[DFT (r2SCAN)] tetragonal Sn3S2Se in P4/mmm: energy of formation = -0.40 eV/atom
[GLLB-SC] zinc-blende beryllium selenide in F-43m, +2.25% [001]/[110] shear strain: calculated band gap = 4.12 eV; vs measured: unstrained BeSe (F-43m): band gap = 4.0 eV